Computed values

When the (100) surface of MoRh2Co (I4/mmm) (3.8 Å film) is calculated with PET-OMat-S (machine-learned potential), the E_surf is 2.51 J/m^2. We ran r2SCAN+SOC on the (11-20) surface of Sc2AuGa3 (P3m1) (8.6 Å thin film) (remark: doubtful: it includes the strain energy of another functional's geometry) and found that its E_surf is 1.49 J/m^2. We ran HSE06 on the (100) surface of Sc2Se (Pnma) (7.2 Å film) (remark: doubtful: it includes the strain energy of another functional's geometry) and found that its E_surf is 0.83 J/m^2. When the (0001) surface of Fr2RbSb (P63/mmc) (6.0 Å thin film) is calculated with r²SCAN, the E_surf is 0.12 J/m^2.